At the r2SCAN level, intermetallic RhIr2Zn [C2/m, no. 12] shows an average Rh Bader charge of -0.04 e, an average Ir Bader charge of -0.27 e and an average Zn Bader charge of 0.59 e. At the r²SCAN+U+rVV10 level, B2 Cr1 F8 [C2/m, no. 12] shows an average Cr Bader charge of 1.66 e, an average B Bader charge of 2.52 e and an average F Bader charge of -0.84 e.